Computed values

Crystal & Case & Method & Remark & Result \\
\hline
bare rutile TiO2(110) & surface O atom (bonded to H and 2 Ti; donating an H bond to S; level with the adsorbate-free surface's top heavy atom) beside the adsorbed product of the step H2S → SH* + H* (H2S dissociates at a bond to H), coverage 0.87 per nm² & r2SCAN+rVV10 & the product may have lower forms & O–H bond length 0.98 Å; O–Ti bond length 2.00 Å; H-to-acceptor separation in the H bond donated to sulfur 2.33 Å \\
α-cristobalite SiO2(101) with 2.4 OSiMe3 and 2.4 OH per nm² & surface O atom (bonded to H and Si, and to B of the adsorbate; 3.3 Å below the adsorbate-free surface's top heavy atom) beside intact adsorbed BH3, coverage 0.61 per nm² & r2SCAN+rVV10 & one of several forms of this termination; at best metastable, as a reacted form is lower & O–H bond length 0.97 Å; O–Si bond length 1.68 Å; O–B(ads) bond length 1.68 Å \\
ZnO(10$\bar{1}$0) (wurtzite), fluorinated, 11.9 F per square nanometre & surface O atom (bonded to H and 3 Zn; donating an H bond to Br; 1.8 Å below the adsorbate-free surface's top heavy atom) beside reacted HBr (split into Br (on Zn) and H (on O)), at a coverage of 0.75/nm² & r2SCAN+rVV10 & the surface is metastable, as it has a lower form; other products may be lower & O–H bond length 0.97 Å; smallest bonded O–Zn distance 1.95 Å; max. O-Zn bond distance 2.28 Å; H-to-acceptor separation in the H bond donated to bromine 2.56 Å \\
bare GaN(10-10) & O atom (bonded to H and C, and to Ga of the surface) of intact adsorbed MeOH, coverage 1.01 per nm² & r2SCAN+rVV10 & at best metastable, as a reacted form is lower & O–H bond length 0.97 Å; O–C bond length 1.45 Å; O–Ga bond length to the surface 2.04 Å; z coordinate relative to the highest non-hydrogen atom of the slab without adsorbate 1.9 Å \\